Computed values

hexagonal La₇Rh₃ (P6₃mc), structure optimized with r2SCAN / r2SCAN+SOC + Boltzmann transport with a constant mean free path (remark: the same calculation in r2SCAN missed its lab check) / apparent carrier density from the size of the mean Hall coefficient at 295 K 2.33 ×10²² cm⁻³ / Hall mobility at 295 K per nm of mean free path 0.895 cm²/(V s)
tetragonal YRh₂Ge₂ (I4/mmm), structure optimized with r2SCAN / PBEsol + Boltzmann transport with a constant mean free path (remark: the same calculation in r2SCAN missed its lab check) / apparent carrier density from the size of the mean Hall coefficient at 295 K 2.73 ×10²² cm⁻³ / Hall mobility at 295 K per nm of mean free path 1.45 cm²/(V s)
TaV₂ Laves phase (Fd-3m), structure optimized with r2SCAN / LAK + Boltzmann transport with a constant mean free path (remark: the same calculation in r2SCAN missed its lab check) / apparent carrier density from the size of the mean Hall coefficient at 295 K 2.13 ×10²² cm⁻³ / Hall mobility at 295 K per nm of mean free path 2.68 cm²/(V s)
Mo₅SiB₂ T2 phase, structure optimized with r2SCAN / LAK + Boltzmann transport with a constant mean free path (remark: the same calculation in r2SCAN missed its lab check) / apparent carrier density from the size of the mean Hall coefficient at 295 K 18.3 ×10²² cm⁻³ / Hall mobility at 295 K per nm of mean free path 0.334 cm²/(V s)
tetragonal CoBe₁₂ (I4/mmm), structure optimized with r2SCAN / r2SCAN + Boltzmann transport with a constant mean free path (remark: this method missed its lab check) / apparent carrier density from the size of the mean Hall coefficient at 295 K 3.31 ×10²² cm⁻³ / Hall mobility at 295 K per nm of mean free path 0.952 cm²/(V s)
β-LiAg (Pm-3m), structure optimized with r2SCAN / HSE06 + Boltzmann transport with a constant mean free path (remark: the same calculation in r2SCAN missed its lab check) / apparent carrier density from the size of the mean Hall coefficient at 295 K 5.28 ×10²² cm⁻³ / Hall mobility at 295 K per nm of mean free path 1.23 cm²/(V s)
LaCu2Sn2 (P4/nmm), r2SCAN structure / r2SCAN + Boltzmann transport with a constant mean free path (remark: this method missed its lab check) / apparent carrier density from the size of the mean Hall coefficient at 295 K 1.70 ×10²² cm⁻³ / Hall mobility at 295 K per nm of mean free path 2.11 cm²/(V s)
orthorhombic LaNiGa₂ (Cmmm), geometry optimized at the r²SCAN level, axis convention a < c < b / r2SCAN+SOC + Boltzmann transport with a constant mean free path (remark: the same calculation in r2SCAN missed its lab check; so anisotropic that a polycrystal's value can lie far from the mean) / apparent carrier density from the size of the mean Hall coefficient at 295 K 7.13 ×10²² cm⁻³ / Hall mobility at 295 K per nm of mean free path 0.615 cm²/(V s)
theta-Ni₂Si, structure optimized with r2SCAN / LAK + Boltzmann transport with a constant mean free path (remark: the same calculation in r2SCAN missed its lab check; the lattice has imaginary phonons at 295 K in one or more functionals) / apparent carrier density from the size of the mean Hall coefficient at 295 K 8.31 ×10²² cm⁻³ / Hall mobility at 295 K per nm of mean free path 0.913 cm²/(V s)
1T-Nb2CS2 (P-3m1), r2SCAN structure / r2SCAN+SOC + Boltzmann transport with a constant mean free path (remark: the same calculation in r2SCAN missed its lab check; without dispersion, so weakly bound layers or chains may lie too far apart; so anisotropic that a polycrystal's value can lie far from the mean; numerically unsure, as it hardly conducts in one direction) / apparent carrier density from the size of the mean Hall coefficient at 295 K 1.42 ×10²² cm⁻³
tetragonal Nb₄N₃, structure optimized with r2SCAN / r2SCAN + Boltzmann transport with a constant mean free path (remark: this method missed its lab check; the bands' parts of the mean Hall coefficient nearly cancel, so unequal scattering could change even its sign) / apparent carrier density from the size of the mean Hall coefficient at 295 K 20.1 ×10²² cm⁻³ / Hall mobility at 295 K per nm of mean free path 0.293 cm²/(V s)
hexagonal NbRh₃ (P6₃/mmc), structure optimized with r2SCAN / LAK + Boltzmann transport with a constant mean free path (remark: the same calculation in r2SCAN missed its lab check; may not be converged) / apparent carrier density from the size of the mean Hall coefficient at 295 K 3.43 ×10²² cm⁻³ / Hall mobility at 295 K per nm of mean free path 1.99 cm²/(V s)
hexagonal Zr₃Cu₄Ge₂ (P-62m), structure optimized with r2SCAN / HSE06 + Boltzmann transport with a constant mean free path (remark: the same calculation in r2SCAN missed its lab check) / apparent carrier density from the size of the mean Hall coefficient at 295 K 0.574 ×10²² cm⁻³ / Hall mobility at 295 K per nm of mean free path 3.24 cm²/(V s)
hexagonal YPtP (P-6m2), structure optimized with r2SCAN / HSE06 + Boltzmann transport with a constant mean free path (remark: the same calculation in r2SCAN missed its lab check) / apparent carrier density from the size of the mean Hall coefficient at 295 K 1.81 ×10²² cm⁻³ / Hall mobility at 295 K per nm of mean free path 1.87 cm²/(V s)
D023-ZrGa₃, structure optimized with r2SCAN / LAK + Boltzmann transport with a constant mean free path (remark: the same calculation in r2SCAN missed its lab check; so anisotropic that a polycrystal's value can lie far from the mean) / apparent carrier density from the size of the mean Hall coefficient at 295 K 8.57 ×10²² cm⁻³ / Hall mobility at 295 K per nm of mean free path 0.389 cm²/(V s)
Li2AuSn2 (I41/amd), r2SCAN structure / r2SCAN+SOC + Boltzmann transport with a constant mean free path (remark: the same calculation in r2SCAN missed its lab check) / apparent carrier density from the size of the mean Hall coefficient at 295 K 1.25 ×10²² cm⁻³ / Hall mobility at 295 K per nm of mean free path 2.43 cm²/(V s)